DFT-PBEsol predicts that a neutral Te vacancy defect in Pb3SnSe3Te in #38 (vs. pure elements, 32 atoms/cell) has an E_form of 2.0 eV.

revTPSS predicts that HfZr6In in #187 (remark: doubtful: it includes the strain energy of another functional's geometry) has a ΔE_f of -0.1 eV/atom.